First-principles data

HSE06 (relaxed in HSE06) gives an O vacancy holding one H in amorphous In-Sn oxide (In:Sn = 1:1) (mean of the values at the individual sites) (remark: a learned potential made the glass; not checked against measurements) a reaction energy per H for filling the vacancy from H₂ gas (negative = favorable), charge state 0 when empty and +1 when filled, Fermi level at the CBM of -0.29 eV and a reaction energy per H for filling the vacancy from H₂ gas (negative = favorable), charge state +2 when empty and +1 when filled, Fermi level at the CBM of -0.26 eV. DD-PBE0 predicts that an O vacancy occupied by a single H atom in amorphous In-Sn-Zn-O (In:Sn:Zn = 4:1:1) (mean of the values at the individual sites) (remark: a learned potential made the glass; not checked against measurements) has a reaction energy per H for filling the vacancy from H₂ gas (negative = favorable), charge state 0 when empty and +1 when filled, Fermi level at the CBM of -0.29 eV and a reaction energy per H for filling the vacancy from H₂ gas (negative = favorable), charge state +2 when empty and +1 when filled, Fermi level at the CBM of -0.14 eV.